Relaxed structures from a DFT study of the etch step (*N)2(*NH)Si(CF3) + HF(g) → (*N)2(*NH)SiF + CHF3(g) (HF replacing CF3) on β-Si3N4(0001) with 6.0 NH2 and 6.0 NH per nm²

They can include metastable forms, forms that only their symmetry keeps from distorting, and reference structures, such as a clean host or a free molecule. Many lattices were held, and may come from another functional. Learned potentials proposed many of the starting structures, and made any amorphous part.

A slab (1 C, 4 F, 44 H, 68 N and 45 Si atoms), relaxed in r2SCAN+rVV10 with the first 60 atoms held:
162
Lattice="13.1581 0 0 -6.5791 11.3953 0 0 0 25" pbc="T T F"
H 10.907 0.976 6
H 6.859 1.361 6
H 1.971 1.461 6
H 4.328 4.775 6
H 0.28 5.159 6
H 8.55 5.26 6
H -2.251 8.573 6
H 6.859 8.958 6
H 1.971 9.058 6
H 4.546 1.866 6.36
H -0.657 2.727 6.36
H 9.269 3.005 6.359
H -2.033 5.664 6.36
H 5.922 6.525 6.36
H 2.689 6.803 6.359
H 4.546 9.463 6.36
H -0.657 10.323 6.36
H -3.89 10.602 6.359
N 8.772 0 7.197
Si 10.487 0.212 7.197
Si 7.731 1.379 7.197
Si 1.52 2.207 7.197
N -0.203 2.392 7.197
N 4.609 2.426 7.197
N 8.752 2.779 7.197
N 2.193 3.798 7.197
Si 3.908 4.011 7.197
Si 1.152 5.177 7.197
Si 8.099 6.006 7.197
N -1.97 6.225 7.197
N 6.376 6.191 7.197
N 2.173 6.577 7.197
N -4.386 7.597 7.197
Si -2.672 7.809 7.197
Si 7.731 8.975 7.197
Si 1.52 9.804 7.197
N -0.203 9.989 7.197
N 4.609 10.023 7.197
N -4.406 10.375 7.197
N 4.386 0 8.649
N 10.985 1.02 8.649
N 1.97 1.372 8.649
N 6.783 1.406 8.649
Si 5.059 1.591 8.649
Si -1.152 2.42 8.649
Si 9.251 3.586 8.649
N -2.193 3.799 8.649
N 4.406 4.818 8.649
N 0.203 5.205 8.649
N 8.549 5.171 8.649
Si -1.52 5.389 8.649
Si 5.427 6.218 8.649
Si 2.672 7.384 8.649
N 4.386 7.597 8.649
N -2.173 8.617 8.649
N 1.97 8.969 8.649
N 6.782 9.003 8.649
Si 5.059 9.188 8.649
Si -1.152 10.017 8.649
Si -3.908 11.183 8.649
N 8.776 0.002 10.129
Si 10.499 0.204 10.108
Si 7.739 1.387 10.1
Si 1.504 2.208 10.108
N -0.217 2.386 10.099
N 4.606 2.408 10.096
N 8.76 2.787 10.09
N 2.191 3.795 10.127
Si 3.911 4.001 10.098
Si 1.161 5.192 10.101
Si 8.088 6.006 10.097
N -1.965 6.212 10.093
N 6.366 6.192 10.087
N 2.186 6.59 10.093
N -4.386 7.599 10.126
Si -2.666 7.795 10.099
Si 7.733 8.982 10.096
Si 1.508 9.809 10.101
N -0.221 9.993 10.095
N 4.62 10.012 10.093
N -4.405 10.392 10.102
Si 9.254 3.594 11.547
N 4.415 4.809 11.54
N 0.217 5.242 11.547
N 8.544 5.166 11.54
Si 5.422 6.209 11.545
N 6.786 9 11.545
N 11 1.002 11.565
N 1.948 1.375 11.593
N 6.787 1.409 11.55
Si 5.07 1.585 11.553
Si -1.155 2.41 11.57
N -2.189 3.798 11.643
Si -1.499 5.385 11.553
Si 2.669 7.409 11.552
N 4.389 7.595 11.641
N -2.179 8.606 11.553
N 1.95 8.978 11.55
Si 5.063 9.186 11.559
Si -1.163 10.003 11.556
Si -3.918 11.195 11.559
N -2.205 11.389 11.668
N -0.137 2.498 12.937
N 4.554 2.472 12.918
N 8.746 2.731 12.929
N 6.438 6.205 12.917
N -1.986 6.252 12.942
N 2.163 6.564 12.942
N -0.16 10.009 12.938
N 4.534 10.041 12.932
Si 10.476 0.228 13.034
Si 7.722 1.367 13.011
Si 1.544 2.287 13.017
Si 3.912 4.059 13.015
Si 1.139 5.203 13.015
Si 8.129 5.977 13.006
Si -2.664 7.813 13.015
Si 7.702 8.869 12.999
Si 1.539 9.806 13.019
N -4.473 10.322 12.964
N 2.208 3.858 13.12
N -4.363 7.565 13.148
N 8.762 0.003 13.171
H 9.514 2.662 13.603
H -0.51 3.137 13.638
H -2.389 5.621 13.635
H 2.919 6.512 13.627
H 6.101 6.875 13.611
H 4.145 9.406 13.629
H -3.712 10.253 13.647
H -0.514 10.672 13.626
H 4.488 1.889 13.742
H -5.543 11.055 13.652
F 0.237 0.078 14.121
N 10.86 1.174 14.423
N 6.725 1.327 14.431
N 4.359 4.964 14.408
N 0.172 5.103 14.436
N 8.693 5.167 14.42
N -2.273 8.744 14.413
N 6.706 8.745 14.401
N 2.089 8.988 14.434
H 5.336 5.189 14.53
H 11.843 1.262 14.65
H 8.407 4.209 14.568
H -0.475 5.848 14.647
H 1.777 8.042 14.596
H -1.302 8.961 14.586
H 6.128 9.552 14.599
H 6.224 2.172 14.672
C 2.076 1.725 14.871
F 2.503 0.486 15.206
H 10.333 0.912 15.247
H 7.205 0.971 15.248
H 7.226 8.484 15.23
H 3.936 4.643 15.268
H 0.638 4.752 15.263
H 8.646 5.709 15.273
H -2.751 8.471 15.262
H 2.087 9.538 15.282
F 3.088 2.528 15.361
F 1.021 2.017 15.68

A slab (1 C, 4 F, 44 H, 68 N and 45 Si atoms), relaxed in r2SCAN+rVV10 with the first 60 atoms held:
162
Lattice="13.1581 0 0 -6.5791 11.3953 0 0 0 25" pbc="T T F"
H 10.907 0.976 6
H 6.859 1.361 6
H 1.971 1.461 6
H 4.328 4.775 6
H 0.28 5.159 6
H 8.55 5.26 6
H -2.251 8.573 6
H 6.859 8.958 6
H 1.971 9.058 6
H 4.546 1.866 6.36
H -0.657 2.727 6.36
H 9.269 3.005 6.359
H -2.033 5.664 6.36
H 5.922 6.525 6.36
H 2.689 6.803 6.359
H 4.546 9.463 6.36
H -0.657 10.323 6.36
H -3.89 10.602 6.359
N 8.772 0 7.197
Si 10.487 0.212 7.197
Si 7.731 1.379 7.197
Si 1.52 2.207 7.197
N -0.203 2.392 7.197
N 4.609 2.426 7.197
N 8.752 2.779 7.197
N 2.193 3.798 7.197
Si 3.908 4.011 7.197
Si 1.152 5.177 7.197
Si 8.099 6.006 7.197
N -1.97 6.225 7.197
N 6.376 6.191 7.197
N 2.173 6.577 7.197
N -4.386 7.597 7.197
Si -2.672 7.809 7.197
Si 7.731 8.975 7.197
Si 1.52 9.804 7.197
N -0.203 9.989 7.197
N 4.609 10.023 7.197
N -4.406 10.375 7.197
N 4.386 0 8.649
N 10.985 1.02 8.649
N 1.97 1.372 8.649
N 6.783 1.406 8.649
Si 5.059 1.591 8.649
Si -1.152 2.42 8.649
Si 9.251 3.586 8.649
N -2.193 3.799 8.649
N 4.406 4.818 8.649
N 0.203 5.205 8.649
N 8.549 5.171 8.649
Si -1.52 5.389 8.649
Si 5.427 6.218 8.649
Si 2.672 7.384 8.649
N 4.386 7.597 8.649
N -2.173 8.617 8.649
N 1.97 8.969 8.649
N 6.782 9.003 8.649
Si 5.059 9.188 8.649
Si -1.152 10.017 8.649
Si -3.908 11.183 8.649
N 8.773 0 10.13
Si 10.494 0.199 10.102
Si 7.739 1.391 10.103
Si 1.508 2.215 10.087
N -0.218 2.391 10.097
N 4.616 2.413 10.096
N 8.761 2.792 10.094
N 2.192 3.803 10.126
Si 3.915 4.001 10.101
Si 1.158 5.193 10.101
Si 8.086 6.006 10.102
N -1.962 6.21 10.094
N 6.36 6.188 10.093
N 2.18 6.593 10.094
N -4.386 7.596 10.127
Si -2.665 7.797 10.102
Si 7.737 8.984 10.101
Si 1.505 9.805 10.102
N -0.22 9.991 10.095
N 4.617 10.009 10.093
N -4.4 10.389 10.094
N 1.969 1.386 11.535
N 4.383 0 11.65
N 10.992 1 11.558
N 6.793 1.419 11.555
Si 5.074 1.584 11.554
Si -1.163 2.403 11.56
Si 9.248 3.602 11.557
N 4.411 4.8 11.555
N 0.216 5.217 11.556
N 8.535 5.175 11.554
Si -1.505 5.388 11.558
Si 5.418 6.206 11.555
Si 2.668 7.403 11.556
N 4.386 7.596 11.644
N -2.171 8.602 11.554
N 1.951 8.974 11.556
N 6.794 9.009 11.552
Si 5.077 9.183 11.555
Si -1.166 10.005 11.557
Si -3.915 11.194 11.556
N -2.188 3.796 11.653
N -0.149 2.406 12.95
N 4.556 2.456 12.934
N 8.752 2.725 12.935
N 6.425 6.217 12.935
N -2.017 6.258 12.935
N 2.174 6.527 12.938
N -0.159 10.015 12.936
N 4.559 10.047 12.935
N -4.436 10.341 12.932
Si 10.473 0.223 13.02
Si 7.722 1.364 13.019
Si 1.539 2.239 12.956
Si 3.901 4.033 13.024
Si 1.142 5.171 13.02
Si 8.12 6.011 13.017
Si -2.683 7.833 13.022
Si 7.719 8.966 13.021
Si 1.534 9.804 13.02
N 8.767 -0.001 13.181
N 2.194 3.803 13.171
N -4.387 7.603 13.177
H 9.507 2.679 13.621
H -0.472 3.11 13.618
H -2.435 5.626 13.62
H 2.933 6.476 13.619
H 6.09 6.906 13.611
H 4.147 9.412 13.62
H -0.514 10.671 13.631
H 4.313 1.832 13.696
H -3.776 10.419 13.701
F 2.009 1.404 14.258
N 10.913 1.13 14.423
N 6.727 1.311 14.432
N 4.335 4.937 14.421
N 0.147 5.075 14.426
N 8.686 5.178 14.421
N -2.237 8.72 14.435
N 6.711 8.873 14.421
N 2.095 8.972 14.425
H 5.312 5.165 14.546
H 11.895 1.327 14.559
H 6.139 2.11 14.624
H 8.376 4.227 14.562
H -0.53 5.811 14.576
H 1.794 8.016 14.559
H -1.253 8.895 14.589
H 6.061 9.633 14.568
H 10.476 0.818 15.28
H 7.217 1.024 15.27
H 3.905 4.632 15.284
H 0.641 4.839 15.276
H 8.644 5.714 15.278
H -2.692 8.41 15.283
H 7.202 8.639 15.274
H 2.05 9.501 15.285
H 2.132 1.677 16.44
F 4.066 2.203 16.366
C 2.857 2.319 16.938
F 2.484 3.613 16.851
F 2.982 2.017 18.238

A slab (1 C, 4 F, 44 H, 68 N and 45 Si atoms), relaxed in r2SCAN+rVV10 with the first 60 atoms held:
162
Lattice="13.1581 0 0 -6.5791 11.3953 0 0 0 25" pbc="T T F"
H 10.907 0.976 6
H 6.859 1.361 6
H 1.971 1.461 6
H 4.328 4.775 6
H 0.28 5.159 6
H 8.55 5.26 6
H -2.251 8.573 6
H 6.859 8.958 6
H 1.971 9.058 6
H 4.546 1.866 6.36
H -0.657 2.727 6.36
H 9.269 3.005 6.359
H -2.033 5.664 6.36
H 5.922 6.525 6.36
H 2.689 6.803 6.359
H 4.546 9.463 6.36
H -0.657 10.323 6.36
H -3.89 10.602 6.359
N 8.772 0 7.197
Si 10.487 0.212 7.197
Si 7.731 1.379 7.197
Si 1.52 2.207 7.197
N -0.203 2.392 7.197
N 4.609 2.426 7.197
N 8.752 2.779 7.197
N 2.193 3.798 7.197
Si 3.908 4.011 7.197
Si 1.152 5.177 7.197
Si 8.099 6.006 7.197
N -1.97 6.225 7.197
N 6.376 6.191 7.197
N 2.173 6.577 7.197
N -4.386 7.597 7.197
Si -2.672 7.809 7.197
Si 7.731 8.975 7.197
Si 1.52 9.804 7.197
N -0.203 9.989 7.197
N 4.609 10.023 7.197
N -4.406 10.375 7.197
N 4.386 0 8.649
N 10.985 1.02 8.649
N 1.97 1.372 8.649
N 6.783 1.406 8.649
Si 5.059 1.591 8.649
Si -1.152 2.42 8.649
Si 9.251 3.586 8.649
N -2.193 3.799 8.649
N 4.406 4.818 8.649
N 0.203 5.205 8.649
N 8.549 5.171 8.649
Si -1.52 5.389 8.649
Si 5.427 6.218 8.649
Si 2.672 7.384 8.649
N 4.386 7.597 8.649
N -2.173 8.617 8.649
N 1.97 8.969 8.649
N 6.782 9.003 8.649
Si 5.059 9.188 8.649
Si -1.152 10.017 8.649
Si -3.908 11.183 8.649
N 8.775 0.001 10.121
Si 10.492 0.201 10.102
Si 7.742 1.39 10.101
Si 1.505 2.214 10.092
N -0.221 2.388 10.099
N 4.615 2.413 10.094
N 8.759 2.797 10.097
N 2.19 3.8 10.122
Si 3.912 4.001 10.104
Si 1.158 5.193 10.102
Si 8.084 6.005 10.104
N -1.962 6.209 10.096
N 6.36 6.19 10.097
N 2.179 6.594 10.096
N -4.386 7.596 10.13
Si -2.664 7.794 10.102
Si 7.74 8.983 10.095
Si 1.509 9.805 10.105
N -0.217 9.983 10.091
N 4.621 10.013 10.094
N -4.402 10.388 10.092
N 1.96 1.374 11.548
Si 5.086 1.58 11.545
Si 5.07 9.181 11.549
Si -1.162 9.998 11.549
Si -3.897 11.198 11.544
N 10.99 0.996 11.56
N 6.802 1.408 11.553
Si -1.17 2.402 11.561
Si 9.241 3.607 11.563
N 4.401 4.8 11.558
N 0.218 5.22 11.557
N 8.531 5.185 11.564
Si -1.502 5.385 11.56
Si 5.406 6.202 11.553
Si 2.662 7.41 11.556
N 4.384 7.598 11.631
N -2.177 8.599 11.556
N 1.953 8.982 11.561
N 6.796 9.015 11.554
N -2.186 11.391 11.628
N 10.965 3.797 11.655
N -0.161 2.406 12.95
N 4.566 2.449 12.911
N 8.742 2.729 12.941
N 6.411 6.218 12.936
N -2.018 6.253 12.939
N 2.177 6.528 12.937
N -0.168 10.004 12.929
N 4.582 10.048 12.938
N -4.397 10.349 12.934
Si 10.473 0.219 13.026
Si 7.727 1.355 13.022
Si 1.531 2.237 12.97
Si 3.908 4.015 13.033
Si 1.15 5.169 13.02
Si 8.103 6.014 13.03
Si -2.676 7.826 13.027
Si 7.754 8.979 12.983
Si 1.522 9.803 13.046
N 2.198 3.801 13.141
N -4.393 7.608 13.192
N 2.195 11.387 13.161
H 9.495 2.689 13.63
H -0.495 3.095 13.627
H -2.416 5.621 13.633
H -3.664 10.328 13.643
H -0.541 10.626 13.644
H 4.515 1.867 13.737
H 2.898 6.571 13.656
H 5.939 6.689 13.705
H 4.324 9.398 13.677
N 10.897 1.112 14.437
N 6.742 1.298 14.44
N 0.163 5.068 14.426
N 8.662 5.191 14.438
N -2.241 8.721 14.436
N 4.341 4.763 14.496
N 1.838 9.008 14.532
N 6.79 9.112 14.479
H 6.386 10.048 14.509
H 11.871 1.301 14.627
H 8.357 4.237 14.577
H -0.491 5.812 14.625
H 1.561 8.034 14.554
H -1.261 8.907 14.6
C 1.871 1.429 14.731
H 6.255 2.132 14.736
H 5.237 5.164 14.708
H 5.714 8.345 14.771
F 3.083 0.865 14.988
F 4.806 7.797 14.978
H 2.74 9.084 14.984
F 0.945 0.504 15.119
H 7.174 0.835 15.23
H 3.666 4.893 15.231
H 10.404 0.835 15.276
H 0.614 4.718 15.26
H 8.617 5.724 15.296
H -2.698 8.416 15.286
H 7.436 9.05 15.264
F 1.743 2.432 15.656

A slab (1 C, 4 F, 44 H, 68 N and 45 Si atoms), relaxed in r2SCAN+rVV10 with the first 60 atoms held:
162
Lattice="13.1581 0 0 -6.5791 11.3953 0 0 0 25" pbc="T T F"
H 10.907 0.976 6
H 6.859 1.361 6
H 1.971 1.461 6
H 4.328 4.775 6
H 0.28 5.159 6
H 8.55 5.26 6
H -2.251 8.573 6
H 6.859 8.958 6
H 1.971 9.058 6
H 4.546 1.866 6.36
H -0.657 2.727 6.36
H 9.269 3.005 6.359
H -2.033 5.664 6.36
H 5.922 6.525 6.36
H 2.689 6.803 6.359
H 4.546 9.463 6.36
H -0.657 10.323 6.36
H -3.89 10.602 6.359
N 8.772 0 7.197
Si 10.487 0.212 7.197
Si 7.731 1.379 7.197
Si 1.52 2.207 7.197
N -0.203 2.392 7.197
N 4.609 2.426 7.197
N 8.752 2.779 7.197
N 2.193 3.798 7.197
Si 3.908 4.011 7.197
Si 1.152 5.177 7.197
Si 8.099 6.006 7.197
N -1.97 6.225 7.197
N 6.376 6.191 7.197
N 2.173 6.577 7.197
N -4.386 7.597 7.197
Si -2.672 7.809 7.197
Si 7.731 8.975 7.197
Si 1.52 9.804 7.197
N -0.203 9.989 7.197
N 4.609 10.023 7.197
N -4.406 10.375 7.197
N 4.386 0 8.649
N 10.985 1.02 8.649
N 1.97 1.372 8.649
N 6.783 1.406 8.649
Si 5.059 1.591 8.649
Si -1.152 2.42 8.649
Si 9.251 3.586 8.649
N -2.193 3.799 8.649
N 4.406 4.818 8.649
N 0.203 5.205 8.649
N 8.549 5.171 8.649
Si -1.52 5.389 8.649
Si 5.427 6.218 8.649
Si 2.672 7.384 8.649
N 4.386 7.597 8.649
N -2.173 8.617 8.649
N 1.97 8.969 8.649
N 6.782 9.003 8.649
Si 5.059 9.188 8.649
Si -1.152 10.017 8.649
Si -3.908 11.183 8.649
Si 10.491 0.198 10.096
Si 7.739 1.389 10.102
Si 1.506 2.21 10.094
N -0.22 2.385 10.1
N 4.616 2.411 10.097
N 8.758 2.793 10.097
N 2.192 3.797 10.122
Si 3.912 3.999 10.099
Si 1.159 5.19 10.102
Si 8.088 6.01 10.105
N -1.959 6.213 10.095
N 6.36 6.188 10.092
N 2.179 6.593 10.093
N -4.385 7.6 10.118
Si -2.667 7.798 10.102
Si 7.739 8.985 10.1
Si 1.504 9.804 10.102
N -0.22 9.987 10.096
N 4.62 10.012 10.094
N -4.4 10.391 10.095
N 2.194 11.394 10.131
N 10.985 1.005 11.556
N 1.952 1.373 11.554
N 6.798 1.399 11.556
Si 5.08 1.578 11.551
Si -1.173 2.415 11.555
Si 9.239 3.617 11.554
N -2.195 3.802 11.635
N 4.401 4.802 11.551
N 0.221 5.211 11.557
N 8.537 5.192 11.561
Si -1.499 5.385 11.553
Si 5.413 6.204 11.551
Si 2.669 7.404 11.552
N 4.385 7.598 11.638
N -2.17 8.594 11.557
N 1.952 8.977 11.558
N 6.798 9.017 11.552
Si 5.082 9.179 11.552
Si -1.166 9.997 11.558
Si -3.913 11.186 11.56
N -2.195 11.39 11.649
N 4.567 2.456 12.924
N 8.742 2.73 12.92
N 6.403 6.204 12.933
N -2 6.253 12.937
N 2.174 6.531 12.933
N -0.16 10.012 12.94
N 4.563 10.046 12.932
N -4.43 10.344 12.946
Si 10.46 0.208 12.989
Si 7.725 1.374 13.023
Si 1.512 2.236 12.971
N -0.182 2.41 12.957
Si 3.901 4.027 13.018
Si 1.147 5.172 13.026
Si 8.095 6.016 13.043
Si -2.685 7.819 13.026
Si 7.722 8.959 13.024
Si 1.531 9.8 13.025
N 2.194 3.795 13.144
N -4.383 7.599 13.147
N 8.767 0.002 13.194
H -0.532 3.085 13.643
H 2.921 6.495 13.627
H 6.058 6.867 13.628
H 4.172 9.409 13.627
H -0.523 10.66 13.639
H 4.404 1.842 13.714
H 9.287 2.984 13.742
H -2.182 5.609 13.701
H -3.713 10.337 13.671
N 6.744 1.33 14.447
N 4.312 4.9 14.44
N 0.202 5.094 14.449
N -2.252 8.706 14.436
N 6.72 8.837 14.42
N 2.094 8.975 14.433
H 12.044 0.933 14.546
N 11.029 0.994 14.483
N 8.373 5.233 14.542
H 7.921 4.33 14.627
H 5.277 5.142 14.619
H 1.789 8.02 14.567
H -1.276 8.892 14.618
C 1.839 1.413 14.727
H 6.173 2.138 14.652
H -0.425 5.834 14.718
H 6.128 9.62 14.651
H 10.805 2.337 14.787
H 9.299 5.136 14.937
F 3.064 0.877 14.993
F 10.653 3.357 15.032
F 0.933 0.469 15.098
H 0.576 4.594 15.242
H 7.199 8.486 15.24
H 10.641 0.479 15.273
H 7.237 1.03 15.278
H 3.826 4.616 15.28
H -2.753 8.454 15.278
H 2.017 9.506 15.291
F 1.685 2.411 15.659

A slab (1 C, 4 F, 44 H, 68 N and 45 Si atoms), relaxed in r2SCAN+rVV10 with the first 60 atoms held:
162
Lattice="13.1581 0 0 -6.5791 11.3953 0 0 0 25" pbc="T T F"
H 10.907 0.976 6
H 6.859 1.361 6
H 1.971 1.461 6
H 4.328 4.775 6
H 0.28 5.159 6
H 8.55 5.26 6
H -2.251 8.573 6
H 6.859 8.958 6
H 1.971 9.058 6
H 4.546 1.866 6.36
H -0.657 2.727 6.36
H 9.269 3.005 6.359
H -2.033 5.664 6.36
H 5.922 6.525 6.36
H 2.689 6.803 6.359
H 4.546 9.463 6.36
H -0.657 10.323 6.36
H -3.89 10.602 6.359
N 8.772 0 7.197
Si 10.487 0.212 7.197
Si 7.731 1.379 7.197
Si 1.52 2.207 7.197
N -0.203 2.392 7.197
N 4.609 2.426 7.197
N 8.752 2.779 7.197
N 2.193 3.798 7.197
Si 3.908 4.011 7.197
Si 1.152 5.177 7.197
Si 8.099 6.006 7.197
N -1.97 6.225 7.197
N 6.376 6.191 7.197
N 2.173 6.577 7.197
N -4.386 7.597 7.197
Si -2.672 7.809 7.197
Si 7.731 8.975 7.197
Si 1.52 9.804 7.197
N -0.203 9.989 7.197
N 4.609 10.023 7.197
N -4.406 10.375 7.197
N 4.386 0 8.649
N 10.985 1.02 8.649
N 1.97 1.372 8.649
N 6.783 1.406 8.649
Si 5.059 1.591 8.649
Si -1.152 2.42 8.649
Si 9.251 3.586 8.649
N -2.193 3.799 8.649
N 4.406 4.818 8.649
N 0.203 5.205 8.649
N 8.549 5.171 8.649
Si -1.52 5.389 8.649
Si 5.427 6.218 8.649
Si 2.672 7.384 8.649
N 4.386 7.597 8.649
N -2.173 8.617 8.649
N 1.97 8.969 8.649
N 6.782 9.003 8.649
Si 5.059 9.188 8.649
Si -1.152 10.017 8.649
Si -3.908 11.183 8.649
Si 10.492 0.198 10.096
Si 7.739 1.389 10.102
Si 1.506 2.21 10.094
N -0.22 2.386 10.1
N 4.616 2.411 10.097
N 8.758 2.793 10.097
N 2.191 3.797 10.122
Si 3.912 3.999 10.099
Si 1.159 5.19 10.102
Si 8.088 6.01 10.105
N -1.959 6.213 10.095
N 6.36 6.188 10.092
N 2.179 6.592 10.093
N -4.385 7.6 10.118
Si -2.666 7.798 10.102
Si 7.739 8.985 10.1
Si 1.504 9.804 10.102
N -0.22 9.987 10.096
N 4.62 10.012 10.094
N -4.4 10.391 10.095
N 2.194 11.394 10.131
N 10.985 1.005 11.556
N 1.953 1.373 11.554
N 6.798 1.399 11.556
Si 5.08 1.578 11.551
Si -1.173 2.414 11.555
Si 9.239 3.617 11.555
N -2.194 3.802 11.636
N 4.401 4.802 11.551
N 0.221 5.211 11.557
N 8.537 5.192 11.561
Si -1.499 5.386 11.553
Si 5.413 6.204 11.551
Si 2.669 7.404 11.552
N 4.386 7.597 11.637
N -2.17 8.595 11.557
N 1.952 8.977 11.558
N 6.798 9.016 11.552
Si 5.082 9.179 11.552
Si -1.166 9.997 11.558
Si -3.913 11.186 11.56
N -2.195 11.39 11.649
N 4.567 2.456 12.924
N 8.742 2.73 12.921
N 6.404 6.204 12.932
N -1.999 6.254 12.937
N 2.174 6.531 12.933
N -0.16 10.012 12.94
N 4.562 10.045 12.931
N -4.431 10.344 12.946
Si 10.46 0.208 12.99
Si 7.725 1.374 13.023
Si 1.513 2.236 12.972
N -0.181 2.41 12.957
Si 3.901 4.027 13.018
Si 1.148 5.172 13.026
Si 8.096 6.016 13.043
Si -2.685 7.82 13.026
Si 7.721 8.96 13.024
Si 1.531 9.8 13.025
N 2.193 3.795 13.145
N -4.383 7.599 13.147
N 8.767 0.002 13.193
H -0.531 3.085 13.643
H 2.922 6.494 13.627
H 6.058 6.865 13.629
H 4.173 9.408 13.627
H -0.523 10.659 13.639
H 4.407 1.843 13.715
H 9.286 2.982 13.744
H -2.181 5.612 13.702
H -3.715 10.339 13.671
N 6.744 1.328 14.447
N 4.313 4.901 14.439
N 0.201 5.097 14.448
N -2.252 8.707 14.437
N 6.721 8.837 14.421
N 2.094 8.975 14.433
H 12.047 0.94 14.537
N 11.03 0.992 14.484
N 8.376 5.235 14.542
H 7.936 4.327 14.629
H 5.278 5.14 14.618
H 1.789 8.019 14.565
H -1.276 8.892 14.618
C 1.841 1.413 14.727
H 6.177 2.139 14.656
H -0.418 5.844 14.72
H 6.13 9.621 14.653
H 10.795 2.335 14.812
H 9.299 5.157 14.948
F 3.066 0.874 14.991
F 0.934 0.47 15.099
F 10.634 3.345 15.076
H 0.571 4.591 15.239
H 7.2 8.485 15.24
H 10.655 0.467 15.272
H 7.24 1.026 15.276
H 3.825 4.62 15.28
H -2.755 8.458 15.278
H 2.013 9.505 15.292
F 1.69 2.41 15.66

A slab (1 C, 4 F, 44 H, 68 N and 45 Si atoms), relaxed in r2SCAN+rVV10 with the first 60 atoms held:
162
Lattice="13.1581 0 0 -6.5791 11.3953 0 0 0 25" pbc="T T F"
H 10.907 0.976 6
H 6.859 1.361 6
H 1.971 1.461 6
H 4.328 4.775 6
H 0.28 5.159 6
H 8.55 5.26 6
H -2.251 8.573 6
H 6.859 8.958 6
H 1.971 9.058 6
H 4.546 1.866 6.36
H -0.657 2.727 6.36
H 9.269 3.005 6.359
H -2.033 5.664 6.36
H 5.922 6.525 6.36
H 2.689 6.803 6.359
H 4.546 9.463 6.36
H -0.657 10.323 6.36
H -3.89 10.602 6.359
N 8.772 0 7.197
Si 10.487 0.212 7.197
Si 7.731 1.379 7.197
Si 1.52 2.207 7.197
N -0.203 2.392 7.197
N 4.609 2.426 7.197
N 8.752 2.779 7.197
N 2.193 3.798 7.197
Si 3.908 4.011 7.197
Si 1.152 5.177 7.197
Si 8.099 6.006 7.197
N -1.97 6.225 7.197
N 6.376 6.191 7.197
N 2.173 6.577 7.197
N -4.386 7.597 7.197
Si -2.672 7.809 7.197
Si 7.731 8.975 7.197
Si 1.52 9.804 7.197
N -0.203 9.989 7.197
N 4.609 10.023 7.197
N -4.406 10.375 7.197
N 4.386 0 8.649
N 10.985 1.02 8.649
N 1.97 1.372 8.649
N 6.783 1.406 8.649
Si 5.059 1.591 8.649
Si -1.152 2.42 8.649
Si 9.251 3.586 8.649
N -2.193 3.799 8.649
N 4.406 4.818 8.649
N 0.203 5.205 8.649
N 8.549 5.171 8.649
Si -1.52 5.389 8.649
Si 5.427 6.218 8.649
Si 2.672 7.384 8.649
N 4.386 7.597 8.649
N -2.173 8.617 8.649
N 1.97 8.969 8.649
N 6.782 9.003 8.649
Si 5.059 9.188 8.649
Si -1.152 10.017 8.649
Si -3.908 11.183 8.649
Si 10.494 0.199 10.1
Si 7.739 1.387 10.102
Si 1.506 2.211 10.094
N -0.22 2.388 10.099
N 4.612 2.412 10.095
N 8.761 2.791 10.096
N 2.191 3.798 10.125
Si 3.912 4 10.1
Si 1.159 5.191 10.1
Si 8.087 6.009 10.103
N -1.96 6.214 10.092
N 6.36 6.187 10.094
N 2.181 6.591 10.094
N -4.386 7.599 10.124
Si -2.666 7.799 10.101
Si 7.737 8.986 10.101
Si 1.505 9.803 10.103
N -0.219 9.989 10.094
N 4.619 10.011 10.095
N -4.403 10.391 10.094
N 2.196 11.394 10.13
Si 5.076 1.58 11.548
N 10.992 1.004 11.564
N 1.949 1.372 11.554
N 6.793 1.401 11.551
Si -1.171 2.416 11.556
Si 9.245 3.612 11.554
N -2.191 3.807 11.645
N 4.405 4.799 11.554
N 0.218 5.218 11.554
N 8.54 5.187 11.556
Si -1.502 5.396 11.556
Si 5.419 6.2 11.558
Si 2.668 7.4 11.557
N 4.387 7.591 11.643
N -2.172 8.603 11.552
N 1.949 8.971 11.557
N 6.794 9.016 11.553
Si 5.077 9.176 11.553
Si -1.166 10.004 11.556
Si -3.912 11.187 11.557
N -2.197 11.393 11.642
N 4.555 2.45 12.922
N 8.738 2.728 12.914
N 6.42 6.2 12.94
N -2.005 6.264 12.937
N 2.172 6.529 12.942
N -0.165 10.015 12.939
N 4.547 10.034 12.932
N -4.427 10.344 12.942
Si 10.454 0.203 12.999
Si 7.716 1.37 13.022
Si 1.52 2.235 12.974
N -0.177 2.432 12.961
Si 3.9 4.024 13.018
Si 1.143 5.171 13.019
Si 8.117 6.009 13.029
Si -2.683 7.833 13.021
Si 7.72 8.965 13.022
Si 1.526 9.801 13.022
N 2.193 3.799 13.145
N -4.387 7.604 13.166
N 2.181 11.394 13.171
H -0.463 3.191 13.59
H -2.418 5.629 13.622
H 2.925 6.486 13.631
H 6.08 6.874 13.63
H 4.128 9.394 13.61
H -0.515 10.672 13.637
H 4.415 1.839 13.718
H -3.709 10.339 13.665
H 9.269 2.926 13.756
N 6.738 1.326 14.446
H 11.947 1.367 14.353
N 4.32 4.899 14.438
N 0.149 5.055 14.418
N 8.693 5.225 14.444
N -2.253 8.731 14.426
N 6.71 8.86 14.418
N 2.093 8.984 14.433
N 11.012 0.979 14.491
H 6.185 2.158 14.611
H 5.294 5.115 14.599
H -0.519 5.786 14.612
H 1.783 8.033 14.579
H -1.278 8.925 14.602
H 6.08 9.636 14.567
C 1.843 1.409 14.728
H 8.422 4.302 14.75
F 3.065 0.858 14.986
F 0.927 0.481 15.099
H 11.103 0.255 15.202
H 10.142 1.892 15.194
H 8.854 5.826 15.24
H 7.324 1.173 15.262
H 3.86 4.585 15.283
H 0.599 4.709 15.255
H -2.745 8.483 15.274
H 7.221 8.656 15.268
H 2.017 9.528 15.283
F 1.712 2.411 15.66
F 9.473 2.497 15.704
